Compound & Case & Functional & Transverse strain in the plane [%] \\
\hline
W2S3Se & 2D slab, uniaxial strain of +1.5% parallel to the shortest primitive vector & DFT (LDA) & -0.305 \\
HfSSe & 2D slab, uniaxial strain of -1.6% parallel to the shortest primitive vector & DFT (LDA) & 0.308 \\
ZrHfS4 & 2D slab, uniaxial strain of +2.4% parallel to the shortest primitive vector & DFT-PBEsol & -0.462 \\
SnVSe4 & 2D slab, in-plane uniaxial ε = +0.5%, ⊥ shortest lattice translation & DFT-PBEsol & -0.111 \\
Hf3Zr2S10 & sheet, +1% uniaxial strain along a shortest lattice vector & DFT (r2SCAN) & -0.188 \\
GaIn3Se4 & 2D slab, in-plane uniaxial ε = +1.2%, ⊥ shortest lattice translation & DFT-PBE & -0.304 \\
Sb2Te3 & 2D slab, in-plane uniaxial ε = +2%, ⊥ shortest lattice translation & DFT (LDA) & -0.302 \\
Bi4S3Te3 & 2D slab, in-plane uniaxial ε = +2%, ⊥ shortest lattice translation & DFT-PBEsol & -0.470 \\
BiSbSeTe2 & 2D slab, uniaxial strain of +1.5% parallel to the shortest primitive vector & DFT-PBEsol & -0.361 \\
VSeTe & 2D slab, uniaxial strain of +3% parallel to the shortest primitive vector & DFT-PBE & -1.018 \\
GeAsSe & sheet, +2% uniaxial strain in its plane, at right angles to a shortest lattice vector & DFT-PBE & -1.168 \\
MoTiTe4 & 2D slab, uniaxial strain of +1% parallel to the shortest primitive vector & DFT-PBEsol & 0.007 \\
WSSe & 2D slab, uniaxial strain of +4% parallel to the shortest primitive vector & DFT (r2SCAN) & -0.938 \\
WTaSe4 & 2D slab, uniaxial strain of +2.4% parallel to the shortest primitive vector & DFT-PBE & -0.619 \\
MoO3 & sheet, -1% uniaxial strain in its plane, at right angles to a shortest lattice vector & DFT-PBE & 0.142 \\
SnGeSe2 & 2D slab, in-plane uniaxial ε = +3.2%, ⊥ shortest lattice translation & DFT-PBEsol & -1.530 \\
TiSTe & 2D slab, in-plane uniaxial ε = -0.75%, ⊥ shortest lattice translation & DFT-PBEsol & 0.103 \\
CoNiO4 & sheet, -2% uniaxial strain along a shortest lattice vector & DFT-PBEsol & 0.563 \\
ReVSe2S2 & 2D slab, in-plane uniaxial ε = +1%, ⊥ shortest lattice translation & DFT-PBE & -0.217 \\
TiHfS2Se2 & 2D slab, uniaxial strain of +2.4% parallel to the shortest primitive vector & DFT-PBE & -0.504 \\
NbTaPdS6 & 2D slab, uniaxial strain of +1.5% parallel to the shortest primitive vector & DFT-PBE & -0.216 \\
NbWTe4 & sheet, +3% uniaxial strain in its plane, at right angles to a shortest lattice vector & DFT-PBEsol & -1.046 \\
SnHfS2Se2 & 2D slab, in-plane uniaxial ε = -3%, ⊥ shortest lattice translation & DFT-PBE & 1.209 \\
MoWSe4 & 2D slab, in-plane uniaxial ε = +2.4%, ⊥ shortest lattice translation & DFT-PBEsol & -0.422 \\